{"compound": "IrPt", "space_group": "I4_1/amd, tetragonal", "method": "r2SCAN+SOC", "remark": "doubtful: it includes the strain energy of another functional's geometry", "ΔEf [eV/atom]": 0.08}
{"compound": "Ag2MgS3SiTe", "space_group": "Cm, monoclinic", "method": "HSE06", "remark": "doubtful: it includes the strain energy of another functional's geometry", "ΔEf [eV/atom]": -0.63}
{"compound": "Hf3S2Se6Ta", "space_group": "P2/m, monoclinic", "method": "r2SCAN+D3(BJ)", "ΔEf [eV/atom]": -1.45}
{"compound": "Ag9Cu", "space_group": "P4/m", "method": "MACE-MPA-0 (machine-learned potential)", "ΔEf [eV/atom]": 0.03}
{"compound": "Bi2CaS4", "space_group": "R-3m, rhombohedral", "method": "PBEsol+D3(BJ)", "remark": "doubtful: it includes the strain energy of another functional's geometry", "ΔEf [eV/atom]": -1.00}
{"compound": "OZr3", "space_group": "R-3c, rhombohedral", "method": "optPBE-vdW", "remark": "doubtful: it includes the strain energy of another functional's geometry", "ΔEf [eV/atom]": -1.49}
{"compound": "Rh2SnY", "space_group": "I4/mmm, tetragonal", "method": "PBEsol", "ΔEf [eV/atom]": -0.80}
{"compound": "Ir2Sn", "space_group": "Pnma, orthorhombic", "method": "PBEsol", "ΔEf [eV/atom]": 0.03}
{"compound": "Mn3Ni", "space_group": "P6_3/mmc, hexagonal", "method": "LDA", "remark": "doubtful: it includes the strain energy of another functional's geometry", "ΔEf [eV/atom]": -0.10}
{"compound": "Al2GaTe3", "space_group": "C2/m, monoclinic", "system": "sheet, 1-layer", "method": "r2SCAN+rVV10", "remark": "doubtful: it includes the strain energy of another functional's geometry", "ΔEf [eV/atom]": -0.38}
{"compound": "B2CaCo4Ga2Sr", "space_group": "C2, monoclinic", "method": "r2SCAN", "ΔEf [eV/atom]": -0.09}
{"compound": "SeTi2", "space_group": "C2/m, monoclinic", "method": "r2SCAN+SOC", "remark": "doubtful: it includes the strain energy of another functional's geometry", "ΔEf [eV/atom]": -0.90}